DFT results

| Compound | Symmetry | expt. | Functional | Formation energy per atom [eV/atom] |
|---|---|---|---|---|
| Li₂CuBr₂Cl | Cmc2₁ | - | r2SCAN meta-GGA | -1.36 |
| Ba₂Ti₆O₁₃ | C2/m | - | r²SCAN+U | -3.35 |
| cubic Laves phase CaRh₂ | - | - | r2SCAN meta-GGA | -0.44 |
| Ce₂NpN₂Se₂ | C2/m | - | r2SCAN meta-GGA | -1.99 |
| Ca3Ge2Si2 | Immm | - | r2SCAN meta-GGA | -0.57 |
| NiMnTi2O6 | R3 | - | r²SCAN+U | -2.66 |
| Zr₄RhPd | P4/mmm | - | r2SCAN meta-GGA | -0.54 |
| β-HgI₂ | - | formation enthalpy -24.6 kcal/mol, or -0.356 eV/atom (yellow, 298 K) | r²SCAN+rVV10 | -0.33 |